Computed values

Compound	Space group	Case	Functional	Remark	Result
W<sub>2</sub>Ba<sub>3</sub>O<sub>9</sub>	R-3c, rhombohedral	substitutional potassium on the barium site (K<sub>Ba</sub>), 1 in 6	LDA	-	total spin magnetic moment of the cell 0.929 μB; largest atomic spin magnetic moment 0.141 μB
ordered Mg<sub>0.5</sub>Cd<sub>0.5</sub>S	P3m1, trigonal	substitutional phosphorus on the sulfur site (P<sub>S</sub>) (next to 1 Cd and 3 Mg), 1 in 18	SCAN	-	total spin magnetic moment of the cell 1 μB; largest atomic spin magnetic moment 0.284 μB
GeSiN2O	Cm	neutral Ge vacancy, under -1.5% of biaxial strain in the (001) plane (on the ordered crystal's own axes), 35-atom cell	PBE	doubtful	total spin magnetic moment of the cell 2 μB
NbTaK<sub>2</sub>O<sub>6</sub>	P4/mmm, tetragonal	neutral hydrogen interstitial (H<sub>i</sub>), 40-atom cell	HSE06	doubtful	total spin magnetic moment of the cell 0.500 μB; largest atomic spin magnetic moment 0.150 μB